{"formula": "orthorhombic V5CuB6", "sg": "No. 38", "xc": "r2SCAN, from the Fermi surface", "mean plasma energy ħω_p [eV]": 3.28}